First-principles data

Na2Zn(SeO4)2·2H2O [P-1] by r²SCAN (on a learned potential's structures, which DFT didn't relax again where its forces were small, with any size correction from that potential's own relaxations) → activation energy for sodium vacancy hopping 1.12 eV
tetragonal sodium thiophosphate [P-42_1c], ion: Na, by: vacancy, directions: 1 by r²SCAN (on a learned potential's structures, which DFT didn't relax again where its forces were small, with any size correction from that potential's own relaxations) → activation energy for sodium vacancy hopping 0.02 eV
NaC2O2 [P2_1/c] by r²SCAN (on a learned potential's structures, which DFT didn't relax again where its forces were small, with any size correction from that potential's own relaxations) → activation energy for sodium vacancy hopping 0.37 eV
trisodium phosphate (Na3PO4) [R3c], ion: Na, by: vacancy, directions: 1 by r²SCAN (on a learned potential's structures, which DFT didn't relax again where its forces were small, with any size correction from that potential's own relaxations) → activation energy for sodium vacancy hopping 0.03 eV